Computed values

Q: What does r²SCAN give for Mg1 Sc2 Sn2 in No. 127?
A: The ΔEf is -0.6 eV/atom.

Q: What does r²SCAN give for Co1 La1 Sb2 in No. 139?
A: The ΔEf is -0.7 eV/atom.

Task: estimate the r²SCAN result for Mn1 Rh6 Ti5 in No. 10.
Answer: ΔEf -0.8 eV/atom

Q: What does r²SCAN give for ordered Mg0.5Zn2.5Au2 in No. 12?
A: The ΔEf is -0.3 eV/atom.

Q: What does r²SCAN give for Pt4 Si1 Sn3 Sr2 in No. 115?
A: The ΔEf is -0.8 eV/atom.

Q: What does r²SCAN give for Ac2MgH8 in Imm2?
A: The ΔEf is -0.5 eV/atom.

Task: estimate the r²SCAN result for Mg2 Ni9 Sr1 in No. 166.
Answer: ΔEf -0.1 eV/atom

Task: estimate the r2SCAN+rVV10 result for C10H4Br4N2 in No. 2.
Answer: ΔEf 0.1 eV/atom

Q: What does r²SCAN give for Cu1 Ga9 Sc2 in No. 123?
A: The ΔEf is -0.3 eV/atom.

Task: estimate the r²SCAN result for Zr5AlPb3 in P63/mcm.
Answer: ΔEf -0.5 eV/atom

Task: estimate the r²SCAN result for Al1 Ru2 Ti1 in No. 123.
Answer: ΔEf -0.8 eV/atom

Q: What does r²SCAN give for Ca2 Ga10 Pd1 in No. 139?
A: The ΔEf is -0.4 eV/atom.

Task: estimate the r²SCAN result for Cm4Se7S in No. 1.
Answer: ΔEf -1.8 eV/atom

Q: What does r2SCAN+rVV10 give for Br3 Nb1 Se1 in No. 13?
A: The ΔEf is -1.0 eV/atom.

Q: What does r2SCAN+rVV10 give for C6H14CuN8O10 in No. 2?
A: The ΔEf is -0.5 eV/atom.

Task: estimate the r²SCAN result for Li3 Np1 S6 Ti2 in No. 2.
Answer: ΔEf -1.7 eV/atom

Task: estimate the r²SCAN result for KNa2Tl3F6 in C2/m.
Answer: ΔEf -2.4 eV/atom

Task: estimate the r²SCAN result for Ga1 Pt1 Zr6 in No. 200.
Answer: ΔEf -0.5 eV/atom

Task: estimate the r²SCAN result for BaSr3Cu in Pm-3m.
Answer: ΔEf 0.0 eV/atom

Task: estimate the r²SCAN result for Cu4 Hf3 Sn4 in No. 121.
Answer: ΔEf -0.2 eV/atom

Task: estimate the r²SCAN result for ordered Zr2In0.5Al0.5 in No. 12.
Answer: ΔEf -0.3 eV/atom

Task: estimate the r²SCAN result for Ni1 Si2 V2 in No. 12.
Answer: ΔEf -0.5 eV/atom

Q: What does r²SCAN give for Ni9InSn2 in P4/mmm?
A: The ΔEf is -0.1 eV/atom.

Task: estimate the r2SCAN+rVV10 result for C8H14N2O2 in No. 2.
Answer: ΔEf -0.2 eV/atom

Q: What does r²SCAN give for Ag2Cu2F7 in C2/m?
A: The ΔEf is -1.5 eV/atom.

Q: What does r²SCAN give for Sr2MnCu3Ge4 in P-4m2?
A: The ΔEf is -0.4 eV/atom.

Q: What does r²SCAN give for Cu2 Pd1 Se4 Sn1 in No. 121?
A: The ΔEf is -0.3 eV/atom.

Q: What does r2SCAN+rVV10 give for SrSe2 in I4/mcm?
A: The ΔEf is -1.6 eV/atom.

Task: estimate the r²SCAN result for Co2 Pt1 in No. 12.
Answer: ΔEf -0.1 eV/atom

Task: estimate the r²SCAN result for TbNiSn in Pnma.
Answer: ΔEf -0.7 eV/atom

Q: What does r²SCAN give for Gd1 Pd1 Tl1 in No. 189?
A: The ΔEf is -0.7 eV/atom.

Task: estimate the r²SCAN result for Cu1 In2 Mg6 in No. 189.
Answer: ΔEf -0.1 eV/atom